DFT results

A H interstitial defect (Hᵢ) in tetragonal scheelite BiVO₄ in I4₁/a, tetragonal was studied in DD-RSH-CAM, where its transition level above valence band (+1/0) equals 1.67 eV and its transition level below conduction band (+1/0) equals 2.23 eV.
Within HSE, an In-on-Cd antisite defect (InCd) in tetragonal AgCd₂InSe₄ in I4̄2m, tetragonal is found to have a transition level above valence band (+1/0) of 1.18 eV and a transition level below conduction band (+1/0) of 0.01 eV.